Relaxed structures from a DFT study of interstitial Ag in YAl3N4 (Cm)

They can include metastable forms and reference structures, such as a clean host or a free molecule. Learned potentials proposed many of the starting structures, and made any amorphous part.

A periodic cell (AgAl27N36Y9, net moment 1 μB), relaxed in HSE06:
73
Lattice="0 -9.8123 0 9.1326 0 5.0285 -8.6343 -4.9061 5.0669" pbc="T T T"
Y 0.066 -3.284 0.053
N 0.168 -4.983 1.347
N 0.168 -1.585 1.348
N 0.047 -8.19 1.438
N 2.788 -3.282 1.564
N 2.742 -9.761 2.309
N 2.743 -6.617 2.311
Al 1.79 -4.944 2.253
Al 1.789 -1.621 2.253
Al -1.341 -4.954 2.445
Al -1.342 -1.616 2.446
Al -1.409 -8.191 2.547
Al 1.542 -8.189 2.517
Al 4.649 -9.803 2.643
Al 4.651 -6.581 2.644
N -1.256 -3.285 3.369
N -1.344 -9.86 3.514
N -1.342 -6.521 3.513
N 4.84 -4.889 3.49
N 4.84 -1.682 3.49
N 4.922 -8.192 3.597
N -4.461 -3.276 3.629
Al -5.494 -11.486 3.682
Al -5.495 -4.881 3.68
N -4.685 -9.811 3.802
N -4.684 -6.553 3.805
N 1.151 -11.482 4.078
N 1.152 -4.893 4.078
Al -5.575 -8.184 4.305
N 0.993 -8.188 4.263
Al 6.433 -4.927 4.467
Al 0.297 -3.282 4.486
Al 6.433 -1.636 4.467
Al 0.231 -9.865 4.605
Al 6.482 -8.188 4.55
Al 0.232 -6.51 4.604
Y 3.152 -8.189 4.863
Y 3.2 -4.955 4.929
Y 3.197 -1.61 4.929
Y -2.667 -3.286 5.046
Y -8.429 -11.514 5.054
Y -2.87 -9.854 5.093
Y -2.866 -6.529 5.093
Y -8.428 -4.867 5.055
Ag -5.584 -13.091 5.711
N 3.341 -9.787 6.289
N 3.341 -6.593 6.29
N 3.378 -3.284 6.265
N -2.637 -11.486 6.432
N -2.613 -8.192 6.372
N 6.069 -4.958 6.42
N -2.638 -4.899 6.433
N -0.057 -3.282 6.448
N 6.069 -1.606 6.42
N -0.019 -9.83 6.549
N 6.075 -8.188 6.506
N -0.02 -6.546 6.549
Al 5.197 -3.281 6.846
Al 5.087 -9.763 6.981
Al 5.087 -6.612 6.982
Al -0.913 -11.458 7.177
Al -0.924 -8.188 7.154
Al -0.913 -4.918 7.177
Al 1.724 -3.284 7.216
Al 1.771 -9.776 7.333
Al 1.771 -6.604 7.334
Al -4.015 -8.192 7.568
N 1.896 -11.469 8.169
N 1.895 -4.91 8.169
N 1.926 -8.19 8.406
N -1.334 -8.188 9.038
N -1.274 -11.459 9.064
N -1.272 -4.916 9.065

A periodic cell (AgAl27N36Y9, charge -1), relaxed in HSE06 with forces of up to 0.12 eV/Å left:
73
Lattice="0 -9.8123 0 9.1326 0 5.0285 -8.6343 -4.9061 5.0669" pbc="T T T"
N 0.224 -4.962 1.359
N 0.219 -1.611 1.358
N 0.037 -8.193 1.475
Al 1.735 -4.923 2.441
N 2.757 -3.283 2.381
Al 1.731 -1.646 2.439
N 2.739 -9.788 2.537
N 2.741 -6.594 2.546
Al -1.311 -4.937 2.459
Al -1.314 -1.629 2.461
Al -1.449 -8.19 2.555
Al 1.502 -8.192 2.6
Al 4.678 -9.805 2.688
Al 4.68 -6.577 2.688
Al 4.648 -3.285 2.672
Al -5.478 -8.175 3.288
N -1.262 -3.283 3.39
N -1.419 -9.852 3.522
N -1.419 -6.524 3.52
N -4.41 -3.272 3.463
N 4.977 -8.191 3.61
N 4.967 -4.929 3.56
N 4.968 -1.64 3.559
Al -5.496 -11.555 3.696
N -4.671 -9.832 3.651
N -4.663 -6.521 3.657
Al -5.496 -4.806 3.693
N 1.014 -11.44 4.206
N 1.016 -4.94 4.208
N 0.924 -8.19 4.332
Al 6.55 -4.94 4.483
Al 6.55 -1.626 4.482
Al 0.13 -9.851 4.649
Al 6.539 -8.19 4.55
Al 0.131 -6.529 4.647
Al 0.236 -3.284 4.56
Y 3.149 -8.193 4.797
Y 3.18 -4.965 4.826
Y 3.174 -1.607 4.82
Y -2.756 -3.286 5.001
Y -8.339 -11.521 5.069
Y -2.972 -9.838 5.101
Y -8.398 -8.192 5.071
Y -2.965 -6.548 5.105
Y -8.336 -4.863 5.068
Ag -5.651 -13.088 5.799
N 3.374 -3.285 6.149
N 3.36 -9.78 6.25
N 3.364 -6.61 6.261
N -2.674 -11.492 6.412
N -2.673 -8.195 6.421
N -2.677 -4.893 6.412
N 6.161 -4.935 6.377
N 6.16 -1.628 6.377
N 6.067 -8.188 6.483
N -0.092 -3.283 6.484
N -0.107 -9.842 6.561
N -0.109 -6.537 6.559
Al 5.215 -3.28 6.734
Al 5.167 -9.872 6.867
Al 5.172 -6.501 6.872
Al -0.946 -11.48 7.177
Al 1.7 -9.839 7.22
Al -0.952 -8.19 7.175
Al 1.697 -6.533 7.222
Al -0.947 -4.897 7.176
Al 1.729 -3.28 7.153
N 1.9 -11.473 8.112
N 1.898 -4.897 8.11
N 1.855 -8.185 8.183
N -1.194 -11.481 9.076
N -1.219 -8.189 9.072
N -1.193 -4.896 9.075

A periodic cell (AgAl27N36Y9, charge -2, net moment 1 μB), relaxed in HSE06 with forces of up to 0.30 eV/Å left:
73
Lattice="0 -9.8123 0 9.1326 0 5.0285 -8.6343 -4.9061 5.0669" pbc="T T T"
Y 0.135 -3.18 0.127
N -0.097 -4.937 1.33
N -0.204 -8.257 1.497
N 0.004 -1.481 1.46
Al 1.586 -4.701 2.167
Al 1.525 -8.618 2.258
Al 1.67 -1.637 2.306
Al -1.437 -11.373 2.633
Al -1.461 -4.895 2.598
Al 4.727 -9.822 2.749
Al -1.53 -8.174 2.696
N 2.837 -9.991 2.753
N -1.415 -6.484 3.619
N -1.389 -3.262 3.565
N -4.54 -3.171 3.607
N -1.517 -9.811 3.732
N 5.024 -8.156 3.654
N 5.152 -4.905 3.681
N 5.03 -1.639 3.663
N -4.798 -9.662 3.823
N -4.768 -6.399 3.942
Al -5.506 -11.459 4.035
N 1.103 -4.838 4.005
N 1 -11.498 4.122
N 0.973 -8.191 4.081
Al -5.614 -4.608 4.149
Al -5.687 -8.043 4.405
Al 0.241 -6.507 4.53
Al 0.171 -9.831 4.638
Al 0.21 -3.28 4.597
Al 6.535 -1.483 4.714
Y 3.11 -8.173 4.757
Al 6.553 -8.229 4.776
Y 3.237 -4.934 4.756
Al 6.669 -4.924 4.801
Y 3.141 -1.544 4.815
Y -8.391 -4.84 5.059
Y -2.916 -13.019 5.159
Y -8.322 -11.586 5.202
Y -2.913 -6.526 5.206
Y -3.096 -9.819 5.332
N -6.41 -13.451 5.55
N 3.379 -3.28 6.096
N 3.363 -9.743 6.207
N 3.345 -6.535 6.182
N -6.306 -8.054 6.321
N -2.249 -11.434 6.467
N -2.359 -8.172 6.463
N 0.09 -6.473 6.506
N -2.603 -4.864 6.485
N 0.108 -3.3 6.537
N 6.058 -11.346 6.556
N 0.209 -9.775 6.582
N 5.982 -8.114 6.633
N 6.04 -4.897 6.575
Ag -5.519 -11.586 6.653
Al 5.087 -3.216 6.895
Al 5.006 -9.706 7.075
Al -0.614 -8.144 7.128
Al 4.969 -6.496 7.105
Al -0.546 -11.433 7.183
Al -0.845 -4.868 7.2
Al 1.898 -3.277 7.248
Al 1.873 -6.483 7.315
Al 1.948 -9.73 7.401
Al -3.011 -11.454 8.086
Al -3.034 -8.154 8.121
N 1.937 -11.43 8.245
N 1.957 -4.87 8.193
N 1.878 -8.081 8.364
N -1.242 -14.672 9.108
N -1.254 -11.48 9.119
N -1.322 -8.12 9.091

A periodic cell (AgAl27N36Y9, charge -3), relaxed in HSE06 with forces of up to 0.18 eV/Å left:
73
Lattice="0 -9.8123 0 9.1326 0 5.0285 -8.6343 -4.9061 5.0669" pbc="T T T"
Y 0.145 -3.184 0.134
N -0.114 -4.937 1.335
N -0.22 -8.265 1.485
N -0.011 -1.498 1.475
Al 1.569 -4.745 2.194
Al 1.524 -8.582 2.273
Al 1.662 -1.627 2.318
Al -1.457 -11.38 2.645
Al -1.473 -4.89 2.607
Al -1.532 -8.179 2.697
N 2.838 -9.986 2.803
Al 4.732 -9.821 2.761
N 5.043 -8.148 3.646
N -1.427 -6.486 3.619
N -1.424 -3.261 3.586
N -4.567 -3.193 3.573
N -1.536 -9.818 3.732
N 5.162 -4.918 3.668
N 5.035 -1.646 3.663
N -4.776 -9.596 3.766
N -4.763 -6.391 3.932
N 1.066 -4.824 4.03
N 0.983 -11.496 4.132
Al -5.44 -11.419 4.076
N 0.928 -8.206 4.107
Al -5.625 -4.616 4.141
Al -5.68 -8.03 4.387
Al 0.227 -6.508 4.534
Al 0.179 -3.271 4.62
Al 0.146 -9.835 4.655
Y 3.093 -8.16 4.713
Y 3.225 -4.948 4.727
Al 6.541 -1.483 4.713
Al 6.578 -8.214 4.77
Al 6.683 -4.937 4.797
Y 3.133 -1.544 4.811
Y -8.387 -4.857 5.066
Y -2.984 -12.985 5.182
Y -8.253 -11.593 5.224
Y -2.914 -6.528 5.209
Y -3.133 -9.832 5.338
N -6.427 -13.548 5.575
N 3.377 -3.297 6.069
N 3.369 -9.726 6.176
N 3.337 -6.537 6.17
N -6.311 -8.064 6.33
N -2.186 -11.423 6.458
N 6.05 -11.346 6.548
N -2.358 -8.176 6.464
N 0.08 -6.471 6.508
N -2.607 -4.857 6.484
Ag -5.507 -11.593 6.627
N 0.231 -9.769 6.602
N 5.993 -8.097 6.613
N 6.04 -4.901 6.565
N 0.13 -3.298 6.558
Al 5.077 -3.225 6.879
Al 5.01 -9.681 7.046
Al -0.61 -8.147 7.127
Al 4.965 -6.494 7.092
Al -0.509 -11.428 7.2
Al -0.842 -4.857 7.201
Al 1.866 -6.483 7.306
Al 1.924 -3.274 7.258
Al 1.978 -9.728 7.402
Al -2.992 -11.459 8.055
Al -3.029 -8.16 8.122
N 1.978 -11.427 8.246
N 1.949 -4.877 8.184
N 1.878 -8.074 8.362
N -1.245 -14.673 9.104
N -1.223 -11.477 9.119
N -1.319 -8.124 9.092

A periodic cell (AgAl27N36Y9, net moment 1 μB), relaxed in HSE06 with forces of up to 0.19 eV/Å left:
73
Lattice="0 -9.8123 0 9.1326 0 5.0285 -8.6343 -4.9061 5.0669" pbc="T T T"
N 0.197 -8.144 1.382
N 0.202 -4.971 1.38
N 0.198 -1.648 1.357
Al 1.895 -1.65 2.117
Al 1.815 -8.182 2.297
Al 1.827 -4.932 2.289
Al -1.307 -1.649 2.444
Al -1.273 -8.161 2.495
Al -1.269 -4.951 2.491
N 2.854 -6.557 2.624
Al 4.781 -6.557 2.757
N -1.249 -9.841 3.435
N -1.238 -3.271 3.429
N 4.791 -1.651 3.441
N -1.197 -6.554 3.505
N 4.906 -8.279 3.561
N 4.904 -4.836 3.56
N -4.549 -9.808 3.777
N -4.54 -3.285 3.793
N -4.651 -6.548 3.92
N 1.285 -1.643 3.991
N 1.192 -8.26 4.11
N 1.201 -4.846 4.106
Al -5.498 -8.233 4.361
Al -5.497 -4.869 4.366
Al 6.412 -1.646 4.449
Al 0.336 -9.856 4.505
Al 6.487 -8.204 4.518
Al 6.484 -4.899 4.518
Al 0.347 -3.248 4.497
Al 0.389 -6.551 4.561
Y -8.405 -11.464 5.018
Y 3.24 -8.176 4.958
Y -2.744 -6.558 5.046
Y 3.243 -4.915 4.963
Y 3.253 -1.652 4.988
Y -2.694 -13.078 5.078
Y -2.719 -9.852 5.076
Y -8.514 -8.214 5.107
Y -8.513 -4.896 5.104
Ag -5.398 -11.514 5.581
N 3.394 -6.551 6.33
N 3.425 -9.855 6.386
N -2.56 -8.19 6.383
N -2.557 -4.929 6.385
N 3.433 -3.247 6.4
N -2.569 -11.465 6.475
N 0.016 -9.795 6.466
N 6.141 -8.137 6.489
N 0.109 -6.553 6.546
N 6.141 -4.965 6.489
N 0.015 -3.31 6.461
N 6.08 -1.644 6.454
N -5.787 -14.696 6.597
N -5.783 -8.226 6.59
Al 5.231 -9.719 7.002
Al 5.237 -3.379 7.009
Al -0.864 -8.17 7.145
Al 5.107 -6.551 7.084
Al -0.861 -4.938 7.146
Al -0.814 -11.458 7.175
Al 1.753 -9.747 7.31
Al 1.754 -3.359 7.311
Al -3.983 -8.198 7.548
Al 1.895 -6.553 7.454
Al -3.982 -4.916 7.547
N 1.804 -11.458 8.06
Al 3.64 -11.451 8.199
N 2.002 -8.208 8.414
N 2.006 -4.897 8.413
N -1.293 -11.456 9.046
N -1.295 -8.164 9.034
N -1.294 -4.939 9.033

A periodic cell (AgAl27N36Y9, charge +3, net moment 2 μB), relaxed in HSE06 with forces of up to 0.16 eV/Å left:
73
Lattice="0 -9.8123 0 9.1326 0 5.0285 -8.6343 -4.9061 5.0669" pbc="T T T"
Y 0.031 -3.249 0.029
N 0.164 -4.928 1.326
N 0.139 -8.191 1.371
N 0.196 -1.622 1.368
N 2.418 -6.541 2.082
Al 1.886 -1.634 2.104
Al 1.773 -4.795 2.237
Al 1.729 -8.305 2.3
Al -1.291 -8.156 2.522
Al -1.271 -4.939 2.483
Al -1.264 -1.63 2.48
N -1.194 -3.28 3.406
N 4.723 -1.66 3.449
N -1.315 -9.816 3.5
N -1.17 -6.533 3.488
N 4.789 -4.89 3.525
N 4.794 -8.242 3.551
N -4.711 -9.811 3.69
N -4.523 -3.235 3.836
N -4.615 -6.545 3.942
N 1.271 -11.436 3.99
N 1.256 -8.263 4.126
N 1.3 -4.839 4.084
Al -5.564 -8.131 4.439
Al -5.488 -4.898 4.393
Al 6.372 -1.649 4.424
Al 0.316 -9.835 4.542
Al 6.415 -8.277 4.543
Al 0.427 -6.534 4.536
Al 6.397 -4.833 4.538
Al 0.39 -3.257 4.484
Y 3.21 -11.387 5.002
Y -8.605 -11.474 5.059
Y -2.896 -9.878 5.056
Y 3.246 -8.211 5.105
Y -2.695 -6.577 5.066
Y -8.535 -4.921 5.079
Y 3.266 -4.824 5.093
Y -2.596 -3.319 5.073
Ag -5.235 -11.967 5.51
N 3.38 -6.531 6.346
N -2.444 -11.464 6.377
N -2.583 -8.253 6.37
N -2.575 -4.946 6.417
N 0.092 -9.788 6.509
N -5.801 -8.2 6.522
N 6.119 -8.136 6.487
N 0.091 -6.554 6.527
N 6.097 -4.941 6.491
N 0.048 -3.319 6.461
N 3.438 -3.097 6.506
N 6.119 -1.638 6.466
N 3.47 -9.913 6.594
N -5.816 -4.896 6.562
Al 5.362 -9.761 7.01
Al -0.727 -11.449 7.109
Al -0.882 -8.185 7.13
Al 5.095 -6.545 7.114
Al 5.295 -3.329 7.052
Al -0.874 -4.955 7.154
Al 1.723 -3.345 7.393
Al 1.732 -9.725 7.47
Al -4.022 -8.205 7.524
Al 1.856 -6.531 7.456
Al -4.038 -4.912 7.521
Al -3.323 -11.471 7.952
Al 3.603 -11.481 8.014
N 1.772 -11.459 8.256
N 2.025 -4.892 8.419
N 1.972 -8.145 8.46
N -1.501 -11.46 8.973
N -1.372 -8.171 9.01
N -1.338 -4.941 9.037

A periodic cell (AgAl27N36Y9, charge -1), relaxed in HSE06:
73
Lattice="0 -9.8123 0 9.1326 0 5.0285 -8.6343 -4.9061 5.0669" pbc="T T T"
N 0.237 -8.175 1.414
N 0.237 -4.94 1.411
N 0.235 -1.651 1.387
N 2.787 -9.824 2.456
Al -1.275 -8.207 2.525
Al 1.717 -8.237 2.533
Al -1.274 -4.904 2.524
Al 1.715 -4.872 2.532
N 2.788 -3.286 2.454
Al -1.291 -1.648 2.498
Al 1.757 -1.65 2.464
Al 4.685 -9.82 2.685
Al 4.686 -3.288 2.685
Al 4.878 -6.553 2.851
N 2.822 -6.547 2.93
N -1.353 -9.84 3.499
N -4.559 -9.739 3.482
N -1.35 -6.555 3.48
N -4.551 -3.387 3.471
N -1.355 -3.268 3.498
Al -5.447 -11.474 3.592
N -4.519 -6.556 3.626
N 5.012 -1.648 3.575
N 5.038 -8.23 3.652
N 5.04 -4.877 3.65
N 1.032 -11.459 4.226
N 0.994 -8.21 4.271
N 0.988 -4.893 4.268
Al 6.629 -8.213 4.529
Al 6.629 -4.894 4.529
Al 6.603 -1.644 4.486
Al 0.181 -9.844 4.634
Al 0.191 -6.552 4.609
Al 0.177 -3.259 4.633
Y 3.199 -8.114 4.836
Y 3.195 -4.968 4.829
Y 3.204 -1.638 4.834
Y -2.977 -13.077 5.048
Y -8.309 -11.464 5.043
Y -2.971 -9.853 5.051
Y -8.295 -8.206 5.085
Y -2.878 -6.556 5.102
Y -8.285 -4.906 5.086
Ag -5.474 -11.472 5.945
N 3.398 -9.77 6.194
N 3.4 -3.32 6.195
N -2.665 -8.228 6.411
N 6.24 -8.201 6.421
N 3.453 -6.535 6.394
N -2.664 -4.885 6.413
N 6.242 -4.912 6.417
N 6.202 -1.646 6.385
N -0.07 -13.093 6.542
N -2.623 -11.464 6.453
N -0.067 -9.823 6.543
N -0.115 -6.553 6.527
Al 5.255 -9.838 6.787
Al 5.262 -3.27 6.783
Al 5.411 -6.557 6.883
Al -0.895 -11.458 7.17
Al 1.735 -9.832 7.181
Al -0.942 -8.212 7.165
Al 1.641 -6.553 7.239
Al -0.941 -4.892 7.166
Al 1.73 -3.273 7.179
N 1.91 -11.459 8.066
Al 3.715 -4.987 8.139
N 1.898 -4.919 8.148
N 1.903 -8.185 8.154
Al 3.719 -8.132 8.181
N -1.177 -11.458 9.068
N -1.125 -8.18 9.077
N -1.121 -4.922 9.079

A periodic cell (AgAl27N36Y9, charge -2, net moment 1 μB), relaxed in HSE06:
73
Lattice="0 -9.8123 0 9.1326 0 5.0285 -8.6343 -4.9061 5.0669" pbc="T T T"
N 0.217 -4.958 1.372
N 0.213 -1.61 1.373
N 0.055 -8.191 1.47
N 2.75 -3.281 2.394
Al -1.318 -4.929 2.469
Al 1.73 -4.93 2.462
Al -1.321 -1.638 2.47
Al 1.73 -1.632 2.457
Al -1.433 -8.191 2.555
Al 1.532 -8.184 2.595
N 2.748 -9.794 2.672
Al 4.683 -9.808 2.7
N 2.75 -6.576 2.687
Al 4.684 -6.573 2.702
Al 4.645 -3.285 2.682
N -1.293 -3.283 3.416
N -1.435 -9.855 3.524
N -1.432 -6.524 3.521
N -4.469 -3.284 3.452
N -4.646 -9.801 3.594
N 5.007 -8.191 3.61
N -4.636 -6.57 3.596
N 4.978 -4.919 3.574
N 4.98 -1.648 3.571
Al -5.508 -11.504 3.733
Al -5.505 -4.877 3.732
N 0.996 -11.446 4.219
N 0.995 -4.926 4.222
N 0.897 -8.187 4.321
Al 6.566 -8.189 4.548
Al 6.568 -4.928 4.485
Al 6.569 -1.634 4.485
Al 0.117 -9.848 4.644
Al 0.118 -6.526 4.643
Al 0.213 -3.28 4.583
Y 3.149 -8.19 4.761
Y 3.171 -4.988 4.832
Y 3.17 -1.582 4.825
Y -2.817 -3.285 5.007
Y -8.308 -11.517 5.07
Y -3.014 -9.837 5.098
Y -8.343 -8.189 5.082
Y -3.006 -6.545 5.1
Y -8.303 -4.866 5.072
Ag -5.663 -13.095 5.746
N 3.367 -3.282 6.118
N 3.367 -9.746 6.257
N 3.373 -6.641 6.268
N -2.672 -11.485 6.417
N -2.686 -8.193 6.416
N -2.67 -4.895 6.418
N 6.172 -4.924 6.374
N 6.169 -1.643 6.375
N 6.101 -8.19 6.462
N -0.095 -3.281 6.499
N -0.12 -9.836 6.553
N -0.122 -6.54 6.553
Al 5.182 -3.283 6.739
Al 5.197 -9.88 6.853
Al 5.204 -6.499 6.856
Al -0.946 -11.478 7.176
Al 1.683 -9.842 7.203
Al -0.961 -8.189 7.169
Al 1.68 -6.538 7.205
Al -0.944 -4.896 7.177
Al 1.747 -3.283 7.151
N 1.892 -11.467 8.083
Al 3.656 -8.182 8.127
N 1.894 -4.911 8.081
N 1.844 -8.189 8.155
N -1.178 -11.471 9.076
N -1.182 -8.187 9.076
N -1.175 -4.902 9.077

A periodic cell (AgAl27N36Y9, charge +3, net moment 2 μB), relaxed in DD-RSH-CAM:
73
Lattice="0 -9.8123 0 9.1326 0 5.0285 -8.6343 -4.9061 5.0669" pbc="T T T"
Y 0.037 -3.253 0.027
N 0.157 -4.928 1.325
N 0.132 -8.189 1.369
N 0.192 -1.623 1.367
N 2.386 -6.542 2.083
Al 1.879 -1.631 2.103
Al 1.76 -4.795 2.24
Al 1.716 -8.306 2.302
Al -1.292 -8.159 2.522
Al -1.268 -4.938 2.486
Al -1.26 -1.632 2.485
N -1.192 -3.282 3.413
N 4.731 -1.658 3.449
N -1.312 -9.817 3.503
N -1.17 -6.534 3.488
N 4.798 -4.89 3.529
N 4.8 -8.237 3.553
N -4.707 -9.807 3.685
N -4.521 -3.239 3.828
N -4.611 -6.542 3.936
N 1.268 -11.435 3.991
N 1.255 -8.264 4.127
N 1.296 -4.835 4.086
Al -5.566 -8.121 4.436
Al -5.489 -4.897 4.374
Al 6.373 -1.646 4.424
Al 0.315 -9.834 4.543
Al 6.416 -8.28 4.543
Al 0.425 -6.535 4.536
Al 6.4 -4.826 4.54
Al 0.388 -3.255 4.487
Y 3.21 -11.394 4.992
Y -8.612 -11.471 5.057
Y -2.882 -9.875 5.059
Y 3.249 -8.22 5.102
Y -2.692 -6.576 5.071
Y -8.533 -4.917 5.079
Y 3.267 -4.831 5.09
Y -2.601 -3.307 5.07
Ag -5.245 -11.961 5.506
N 3.378 -6.536 6.343
N -2.446 -11.46 6.379
N -2.583 -8.252 6.371
N -2.574 -4.939 6.414
N 0.093 -9.789 6.514
N -5.802 -8.202 6.531
N 6.115 -8.138 6.486
N 0.089 -6.552 6.531
N 6.098 -4.939 6.49
N 0.055 -3.315 6.469
N 3.435 -3.1 6.501
N 6.117 -1.64 6.472
N 3.466 -9.924 6.596
N -5.817 -4.893 6.577
Al 5.356 -9.761 7.003
Al 5.29 -3.332 7.049
Al -0.729 -11.449 7.101
Al -0.884 -8.186 7.13
Al 5.091 -6.542 7.107
Al -0.876 -4.951 7.152
Al 1.728 -3.346 7.396
Al 1.734 -9.734 7.471
Al -4.015 -8.204 7.529
Al 1.858 -6.535 7.453
Al -4.032 -4.91 7.524
Al -3.301 -11.469 7.963
Al 3.608 -11.489 8.004
N 1.786 -11.463 8.265
N 2.024 -4.897 8.416
N 1.98 -8.151 8.456
N -1.505 -11.459 8.968
N -1.368 -8.166 9.011
N -1.336 -4.941 9.036

A periodic cell (AgAl27N36Y9, charge +2, net moment 1 μB), relaxed in DD-RSH-CAM:
73
Lattice="0 -9.8123 0 9.1326 0 5.0285 -8.6343 -4.9061 5.0669" pbc="T T T"
N 0.146 -4.921 1.334
N 0.127 -8.178 1.353
N 0.178 -1.631 1.356
N 2.365 -6.537 2.097
Al 1.866 -1.643 2.106
Al 1.716 -8.298 2.285
Al 1.749 -4.789 2.257
Al -1.299 -8.162 2.512
Al -1.282 -4.93 2.49
Al -1.286 -1.628 2.471
N -1.207 -3.275 3.424
N 4.759 -1.653 3.442
N -1.26 -9.814 3.471
N 4.822 -8.238 3.545
N -1.181 -6.536 3.487
N 4.812 -4.886 3.542
N -4.606 -9.833 3.796
N -4.54 -3.268 3.838
N -4.619 -6.555 3.93
N 1.256 -11.444 3.988
N 1.242 -8.256 4.111
N 1.277 -4.836 4.099
Al -5.508 -8.22 4.362
Al -5.49 -4.904 4.369
Al 0.333 -9.837 4.525
Al 0.413 -6.539 4.536
Al 0.373 -3.252 4.497
Al 6.375 -1.643 4.45
Al 6.416 -8.284 4.562
Al 6.407 -4.817 4.559
Y -8.594 -11.458 5.048
Y 3.214 -1.634 4.966
Y -2.783 -9.871 5.061
Y -8.555 -8.165 5.08
Y 3.241 -8.224 5.062
Y -2.71 -6.578 5.067
Y -8.535 -4.917 5.079
Y 3.259 -4.841 5.088
Y -2.638 -3.307 5.064
Ag -5.235 -11.855 5.493
N 3.378 -6.542 6.335
N -2.444 -11.487 6.395
N -2.582 -8.227 6.392
N -2.568 -4.939 6.407
N 3.409 -9.928 6.464
N 0.065 -9.791 6.499
N 6.097 -8.139 6.495
N 0.093 -6.554 6.537
N 6.09 -4.934 6.5
N 0.068 -3.315 6.485
N 3.431 -3.125 6.503
N 6.083 -1.628 6.489
N -5.819 -8.203 6.581
N -5.826 -4.901 6.597
Al -0.729 -11.458 7.104
Al 5.244 -9.722 7.054
Al -0.887 -8.177 7.143
Al 5.084 -6.544 7.106
Al 5.261 -3.33 7.065
Al -0.872 -4.947 7.155
Al 1.743 -9.733 7.401
Al 1.755 -3.339 7.407
Al -4.024 -8.203 7.528
Al 1.873 -6.546 7.452
Al -4.021 -4.914 7.528
Al -3.284 -11.467 7.979
Al 3.626 -11.406 8.021
N 1.798 -11.444 8.255
N 1.997 -8.174 8.426
N 2.019 -4.907 8.421
N -1.497 -11.455 8.983
N -1.347 -8.164 9.034
N -1.334 -4.939 9.042

A periodic cell (AgAl27N36Y9, charge +1), relaxed in DD-RSH-CAM:
73
Lattice="0 -9.8123 0 9.1326 0 5.0285 -8.6343 -4.9061 5.0669" pbc="T T T"
N 0.19 -1.641 1.345
N 0.207 -8.166 1.387
N 0.217 -4.94 1.376
Al 1.887 -1.648 2.086
Al 1.825 -8.203 2.291
N 2.786 -6.545 2.27
Al 1.85 -4.9 2.266
Al -1.255 -8.159 2.503
Al -1.247 -4.941 2.491
Al -1.272 -1.64 2.469
Al 4.674 -6.553 2.688
N -1.207 -3.276 3.435
N 4.789 -1.652 3.433
N -1.24 -9.825 3.46
N -1.164 -6.544 3.5
N 4.815 -8.252 3.559
N 4.811 -4.86 3.562
N -4.563 -9.829 3.779
N -4.51 -3.31 3.805
N -4.621 -6.564 3.927
N 1.272 -1.638 3.973
N 1.257 -8.246 4.114
N 1.283 -4.85 4.105
Al -5.49 -8.234 4.373
Al -5.477 -4.904 4.378
Al 6.404 -1.642 4.441
Al 0.352 -9.836 4.513
Al 6.433 -8.19 4.486
Al 6.43 -4.905 4.489
Al 0.378 -3.259 4.496
Al 0.425 -6.542 4.558
Y 3.235 -1.63 4.933
Y -2.659 -13.084 5.089
Y -8.492 -11.458 5.066
Y -2.754 -9.869 5.076
Y -8.545 -8.197 5.097
Y 3.25 -8.219 5.073
Y -2.712 -6.564 5.061
Y -8.534 -4.9 5.097
Y 3.263 -4.848 5.094
Ag -5.344 -11.794 5.351
N -2.564 -8.209 6.385
N 3.397 -6.54 6.357
N -2.555 -4.928 6.398
N -2.593 -11.467 6.485
N 3.429 -9.938 6.457
N 0.039 -9.808 6.495
N 6.136 -8.125 6.482
N 0.11 -6.55 6.548
N 6.129 -4.955 6.486
N 0.041 -3.29 6.488
N 3.443 -3.115 6.482
N 6.094 -1.634 6.486
N -5.784 -8.218 6.563
N -5.787 -4.901 6.576
Al 5.289 -9.701 7.038
Al 5.29 -3.366 7.048
Al -0.874 -8.173 7.146
Al 5.114 -6.545 7.103
Al -0.86 -11.45 7.177
Al -0.863 -4.937 7.155
Al 1.733 -9.754 7.392
Al 1.749 -3.324 7.401
Al -3.995 -8.202 7.536
Al 1.887 -6.549 7.471
Al -3.995 -4.912 7.537
Al 3.67 -11.399 7.917
N 1.865 -11.444 8.241
N 2.005 -8.196 8.429
N 2.018 -4.896 8.428
N -1.333 -8.177 9.028
N -1.326 -4.919 9.034
N -1.323 -11.451 9.052
